{"compound": "tetragonal AgAlGeSe4", "space_group": "#82", "system": "electrons as charge carriers", "method": "r2SCAN+SOC", "Seebeck coefficient at 300 K (doping 1e+18 per cm³) [μV/K]": -445, "Seebeck coefficient at 300 K (doping 1e+19 per cm³) [μV/K]": -254, "Seebeck coefficient at 300 K (doping 1e+20 per cm³) [μV/K]": -102, "Seebeck coefficient at 300 K (doping 1e+21 per cm³) [μV/K]": -48}
{"compound": "monoclinic C2H4AgN5O5", "space_group": "#9", "system": "hole-type charge carriers", "method": "r2SCAN+SOC", "remark": "The holes are so heavy that they may hop rather than move in bands, which the calculation assumes", "Seebeck coefficient at 300 K (doping 1e+18 per cm³) [μV/K]": 778, "Seebeck coefficient at 300 K (doping 1e+19 per cm³) [μV/K]": 579, "Seebeck coefficient at 300 K (doping 1e+20 per cm³) [μV/K]": 381, "Seebeck coefficient at 300 K (doping 1e+21 per cm³) [μV/K]": 182}